Simulation summary

- Mg2Ir3Sb(10-10) surface in P-3m1, thickness t = 3.8 Å: PBEsol electronic density of states near the Fermi level (within about 0.2 eV) 1.196 states/eV per atom
- Nb3Ir4Zn(110) surface in P4/mmm, thickness t = 10.1 Å: r²SCAN average nearest-neighbor distance ⟨dNN⟩ 2.641 Å, extent of the slab's atomic coordinates along the surface normal 9.200 Å, minimum interatomic distance 2.564 Å